According to r²SCAN, the (001) surface of NaLaMgTeO6 (Pc) has a surface energy per unit area of 1.29 J/m^2.
At the r²SCAN level, the In2Ti4N3 (0001) surface (P-3m1) shows a surface energy per unit area of 0.51 J/m^2.